With r²SCAN, we obtain for an α-FeSi₂/β-Ga₂O₃ (-201) Schottky junction an interface energy E_int of -1.49 J m-2.
Calculations on Ti2Pd3 on Ge(001) with r²SCAN yield an interface energy E_int of 0.30 J m-2.